{"compound": "ZnSiN₂ (zinc silicon nitride)", "space_group": "R3m", "system": "+1.5% biaxial strain in the (0001) plane, other dimensions held", "method": "MACE-MPA-0 (machine-learned potential)", "remark": "without LO-TO splitting", "highest phonon wavenumber at q = 0 (without LO–TO splitting) [cm⁻¹]": 944}
{"compound": "ordered AgGaSe₁.₅Te₀.₅", "space_group": "P3m1", "method": "PBEsol+D3(BJ)", "DOS within ~0.4 eV of E_F [states/eV per atom]": 0.510}
{"compound": "TaAl", "space_group": "P4/mmm", "system": "+1% uniaxial strain along [001]", "method": "DFT (PBEsol)", "remark": "without LO-TO splitting", "highest phonon wavenumber at q = 0 (without LO–TO splitting) [cm⁻¹]": 294}
{"compound": "Ta₃Co₂NiSi₃", "space_group": "P3m1", "method": "r2SCAN meta-GGA", "remark": "doubtful: it includes the strain energy of another functional's geometry", "formation energy from the elements [eV/atom]": -0.31}
{"compound": "Fe₆Co", "space_group": "C2/m", "method": "PET-OMat-S (machine-learned potential)", "average volume per atom [Å^3/atom]": 11.5}
{"compound": "BVO4", "space_group": "I-4", "method": "PET-MAD-S 1.6 (machine-learned potential)", "average volume per atom [Å^3/atom]": 13.5}
{"compound": "RbLaS2", "space_group": "R-3m", "method": "PBE+D3(BJ)", "theoretical smallest valence-to-conduction band gap at the same k-point [eV]": 2.682}
{"compound": "Sb₂AsPF", "space_group": "C2/m", "system": "+2% biaxial strain in the (001) plane", "method": "PBE+D3(BJ)", "average volume per atom [Å^3/atom]": 22.2}
{"compound": "AgYSTe", "space_group": "R3m", "method": "SCAN", "theoretical bandgap energy [eV]": 1.38}
{"compound": "TiV2NbO8", "space_group": "Cmmm", "system": "+2.4% biaxial strain in the (100) plane, other dimensions held", "method": "r2SCAN meta-GGA", "remark": "doubtful", "strain energy [meV per atom]": 22.50}
{"compound": "TiSn₂Te₆", "space_group": "P-3m1", "method": "PBE+rVV10L", "DOS within ~0.2 eV of E_F [states/eV per atom]": 0.577}
{"compound": "TaNbSe2Te2", "space_group": "P3m1", "method": "PBE+D3(BJ)", "DOS within ~0.2 eV of E_F [states/eV per atom]": 0.930}